First-principles data

r2SCAN predicts that substitutional Se on the O site ($\mathrm{Se_{O}}$) in B-Ta$_2$O$_5$ (Wyckoff position 8f, coordinated by 2 Ta at 1.92 Å on average) has a shortest Se–Ta separation, defect charge 0 of 2.33 Å and a Se dopant offset from the lattice site at q = 0 of 0.73 Å.